Computed values

RuAl (Pm-3m, No. 221), [001](100) slip | DFT-r2SCAN | slip vector magnitude: 2.983 Å